First-principles data

| compound | space group | theory | remark | energy of mixing ΔE_mix (reference states: Pb₃Cd₂S₅ and Sn₃Cd₂S₅, both in space group C2/m) [meV atom⁻¹] |
|---|---|---|---|---|
| Sn₂PbCd₂S₅ | C2/m, #12 | PBEsol | doubtful: the cell and its end members may not have kept one structure | 0.227 |